First-principles data

We ran r2SCAN on ZnCN₂ (zinc carbodiimide) in R3̄m, rhombohedral and found that its mean electron effective mass is 0.67 m_e.